Simulation summary

Q: What does DFT-r2SCAN give for Si DB with Si_2O backbonding near the interface of HfO₂/SiO₂/Si(001) (0.5 Å into the Si from interface 4, the lower (001) face of Si against SiO2) (remark: one site in one model; the same calculation in HSE06 failed its lab check)?
A: The effective correlation energy U for defect charge q = 0 is 0.87 eV.

Q: What does ωB97M-V//ωB97X-D3(BJ) give for the gas-phase dissociation ZnMe(NSi2H6) → Zn(NSi2H6) + CH3 (remark: not checked against measurements)?
A: The BDE(0 K) is 3.28 eV.

Q: What does r2SCAN+rVV10 on rev-vdW-DF2 geometries give for an ordered monolayer of the carboxylic acid C13H26O2 (R-COOH → RCOO* + ½ H2, R = dodecyl) on bare (111)-oriented gold surface (3.92 molecules per nm², 2 per cell) (remark: this kind of calculation missed its lab check; such changes were mostly too negative; without the herringbone reconstruction)?
A: The overlayer-induced change in work function ΔW is -0.66 eV.

Task: estimate the B3LYP-D4/C-PCM result for the fourth intermediate in the aqueous cleavage of the Si-N bond of Si(NH2)2(OH)-NHSiH3 (a cluster model of silicon nitride) by water (helped by H2SO4) (3 further explicit waters, etchant at 1 mol/L, its parts already together, associative path; at this point: adduct).
Answer: Si–N distance to the leaving group 1.957 Å